In$_4$AlP$_5$ in R3m by DFT (PBEsol) → heat of formation -0.27 eV/atom
TiAuZn$_2$ in P4/mmm by vdW-DF3-opt1 → heat of formation -0.25 eV/atom
Li2YBiTe4 in P2/m by PET-OMAD-S (machine-learned potential) → heat of formation -0.91 eV/atom
Sr3La3AlGa2Si3 in C2 by PET-OMat-S (machine-learned potential) → heat of formation -0.52 eV/atom
Pb3CdSSe3 in Cm by PET-MAD-S 1.6 (machine-learned potential) → heat of formation -0.68 eV/atom
Nb2O2I3Br in P1 by HSE06+D3(BJ) → heat of formation -1.64 eV/atom
MgCdZnSe$_3$ in P3m1 by MACE-MPA-0 (machine-learned potential) → heat of formation -0.85 eV/atom
Zr$_3$Cu$_4$Ga$_2$ in P$\bar{6}$2m by DFT (PBEsol) → heat of formation -0.40 eV/atom